Q: What does PBEsol (partly with r²SCAN force constants) + T-matrix and Boltzmann transport give for a Ga substitutional on C (Ga_C) in 4H-silicon carbide (4H polytype, hexagonal (h) C site, charge +2, 3 unpaired electrons, no free-carrier scattering, 1e20 defects/cm³, averaged over directions) (remark: the same calculation in r2SCAN missed its lab check on dopants that give free carriers; the defect's scattering is probably a little low; leaves out scattering by the defect's spin or reorientation; from a small supercell, whose images affect the defect strongly)?
A: The kL (T = 300 K, boundary scattering length 20 nm) is 23.4 W/(m K), the kL (T = 300 K, boundary scattering length 100 nm) is 48.1 W/(m K) and the kL (T = 300 K, boundary scattering length 1000 nm) is 79.2 W/(m K).